Calculated properties

| Formula | Case | Theory | Remark | Thermochemical threshold energy at 0 K [eV] |
|---|---|---|---|---|
| gas-phase dissociative electron attachment e⁻ + MoCpH(CO)2 → MoCp(CO)2 + H⁻ | - | B2GP-PLYP-D3(BJ)//ωB97X-D3(BJ) | not checked against measurements; a ground state's spin is unsure | 2.15 |
| gas-phase ion-pair process e⁻ + TeO(OH)2 → TeO(OH)⁺ + OH⁻ + e⁻ | - | r2SCAN-D4//ωB97X-D3(BJ) | not checked against measurements | 10.21 |
| gas-phase dissociative electron attachment e⁻ + AlH2(iPr) → AlH2⁻ + iPr | - | B2GP-PLYP-D3(BJ)//ωB97X-D3(BJ) | not checked against measurements | 2.03 |
| gas-phase dissociative ionization e⁻ + TaEtCl3 → TaCl3⁺ + C2H5 + 2 e⁻ | - | r2SCAN-D4//ωB97X-D3(BJ) | not checked against measurements | 10.06 |
| the gas-phase dissociative ionization e⁻ + SnI4 → SnI3 + I⁺ + 2 e⁻ | - | PBE0-D3(BJ)//ωB97X-D3(BJ) | not checked against measurements | 12.62 |
| gas-phase dissociative electron attachment e⁻ + V(OMe)2 → V(OMe) + OCH3⁻ | - | PBE0-D3(BJ)//ωB97X-D3(BJ) | not checked against measurements | 3.23 |
| gas-phase dissociative ionization e⁻ + Rh(Me-amd)(C2H4) → Rh(C2H4) + Me-amd⁺ (rearranged) + 2 e⁻ | Me-amd: N,N'-dimethylacetamidinato | PBE0-D3(BJ)//ωB97X-D3(BJ) | not checked against measurements | 11.21 |
| the gas-phase ion-pair formation e⁻ + Cu(hfac) → Cu⁺ + hfac⁻ + e⁻ | hfac: hexafluoroacetylacetonato | B2GP-PLYP-D3(BJ)//ωB97X-D3(BJ) | not checked against measurements | 7.60 |
| PbCl3⁻ formation by electron attachment to gas-phase PbCl4 with loss of a neutral chlorine atom | - | CCSD(T)//ωB97X-D3(BJ) | not checked against measurements | -2.29 |
| gas-phase ion-pair formation e⁻ + 1,4-C6H4F2 → C6H4F⁺ (SMILES Fc1cc[c]cc1) + F⁻ + e⁻ | parent molecule: 1,4-difluorobenzene | r2SCAN-D4//ωB97X-D3(BJ) | not checked against measurements | 10.61 |
| the gas-phase dissociative ionization e⁻ + TiEtCl3 → TiCl3 + C2H5⁺ + 2 e⁻ | - | B2GP-PLYP-D3(BJ)//ωB97X-D3(BJ) | not checked against measurements | 10.33 |
| gas-phase dissociative electron attachment e⁻ + MeSH → CH3 + SH⁻ | parent molecule: methanethiol | ωB97M-V//ωB97X-D3(BJ) | not checked against measurements | 0.90 |
| gas-phase ion-pair formation e⁻ + MoEtCl3 → MoCl3⁻ + C2H5⁺ + e⁻ | - | ωB97M-V//ωB97X-D3(BJ) | not checked against measurements | 7.60 |
| electron-induced ion-pair dissociation of gaseous TaF5(NH3) into NH3⁺ and TaF5⁻ | - | ωB97M-V//ωB97X-D3(BJ) | not checked against measurements | 10.25 |
| gas-phase dissociative ionization e⁻ + RuMe(CO) → RuMe + CO⁺ + 2 e⁻ | - | r2SCAN-D4//ωB97X-D3(BJ) | not checked against measurements | 16.29 |
| gas-phase electron-impact dissociative ionization SnCl2(OH2) + e⁻ → H2O⁺ + SnCl2 + 2e⁻ | - | ωB97M-V//ωB97X-D3(BJ) | not checked against measurements | 13.14 |
| reaction Si(NH2)4(g) + e⁻ → Si(NH2)3⁻(g) + NH2(g) | - | ωB97M-V//ωB97X-D3(BJ) | not checked against measurements | 4.11 |
| gas-phase dissociative ionization e⁻ + GeMeI → GeI⁺ + CH3 + 2 e⁻ | - | CCSD(T)//ωB97X-D3(BJ) | not checked against measurements | 9.79 |
| gas-phase dissociative electron attachment e⁻ + InF3(NHMe2) → InF2(NHMe2)⁻ + F | - | B2GP-PLYP-D3(BJ)//ωB97X-D3(BJ) | not checked against measurements | 2.39 |
| gas-phase electron-impact dissociative ionization TiCl4(NH3) + e⁻ → NH3⁺ + TiCl4 + 2e⁻ | - | r2SCAN-D4//ωB97X-D3(BJ) | not checked against measurements | 10.58 |
| gas-phase dissociative electron attachment e⁻ + AlMe3(AsH3) → AlMe2(AsH3) + CH3⁻ | - | r2SCAN-D4//ωB97X-D3(BJ) | not checked against measurements | 3.35 |
| gas-phase dissociative electron attachment e⁻ + CF3CH=CF2 → CF2=CH⁻ + CF3 | parent molecule: 1,1,3,3,3-pentafluoropropene | r2SCAN-D4//ωB97X-D3(BJ) | not checked against measurements | 2.72 |
| appearance of F⁺ from gaseous CF3CN under electron impact (co-products: CF2CN + 2 e⁻) | parent molecule: trifluoroacetonitrile | r2SCAN-D4//ωB97X-D3(BJ) | - | 22.30 |
| gas-phase ion-pair formation e⁻ + Mg(OH)(OiPr) → Mg(OH)⁻ + OiPr⁺ (rearranged) + e⁻ | - | CCSD(T)//ωB97X-D3(BJ) | not checked against measurements | 8.75 |